Computed values

| Compound | Symmetry | Case | Method | Remark | Result | lab value |
|---|---|---|---|---|---|---|
| tetragonal CuGeS₄Y | I-4, #82 | - | DFT-HSE06 | - | calculated band gap 2.06 eV | - |
| hexagonal AgGaHf | P-6m2, #187 | using the HfPdGa cell parameters | PET-OMAD-S (machine-learned potential) | - | lowest optical phonon at the zone centre (negative if imaginary) 84.63 cm⁻¹ | - |
| orthorhombic Ge₂Si₂Ti₃W | Pmmm, #47 | - | r2SCAN+SOC | doubtful: it includes the strain energy of another functional's geometry | energy of formation -0.28 eV/atom | - |
| tetragonal Cd₃Se₄Sn | I-42m, #121 | - | DFT-HSE06 | - | volume 31.2 Å³/atom | - |
| rhombohedral Co₃RuZr₂ | R-3m, #166 | - | HISS | doubtful: the cells may be in different spin or electronic states, so their differences needn't come from the stated change | volume 13.9 Å³/atom | - |
| cubic H₆IrK₂Na | Fm-3m, #225 | (110) biaxial strain, ε = -0.8% | DFT-PBEsol | - | volume 12.6 Å³/atom | - |
| trigonal CaIO₆Tl | P312, #149 | - | DFT-r2SCAN | - | energy of formation -1.20 eV/atom | - |
| rhombohedral As₄Ga₃In₄Sb₃ | R3m, #160 | - | DFT-r2SCAN | - | volume 28.8 Å³/atom | - |
| tetragonal BiBrCa₄Te₂ | I4/mmm, #139 | - | DFT-PBEsol | without LO-TO splitting | top optical phonon 183 cm-1 | - |
| rhombohedral CaCu₂Pt | R3m, #160 | - | r2SCAN+rVV10 | - | volume 18.7 Å³/atom | - |
| coesite (silica) | C2/c, #15 | (100) biaxial strain, ε = -1.2% | DFT-HSE06 | - | calculated band gap 7.82 eV | unstrained SiO2 (amorphous, fused silica): band gap = 8.9 eV |
| tetragonal CdKNaSe₂ | I-4m2, #119 | - | DFT-PBEsol | - | volume 27.4 Å³/atom | - |
| trigonal CsF₆KSe | P312, #149 | - | DFT-PBEsol | doubtful | hole mass (harmonic mean over directions) 4.389 m_e | - |
| tetragonal CrO₂S₃Sb₂ | I4/mmm, #139 | - | HISS | - | density of states within about 0.2 eV of the Fermi level 0.200 states/eV per atom; spin polarisation near the Fermi level 36.71 %; largest spin moment on one atom 3.033 μB | - |
| Li2MgSnTe4 | P2/m | - | mBEEF | - | density of states within about 0.2 eV of the Fermi level 0.345 states/eV per atom | - |
| tetragonal CoSi₂WZr | I-4m2, #119 | - | r2SCAN+rVV10 | - | energy of formation -0.37 eV/atom | - |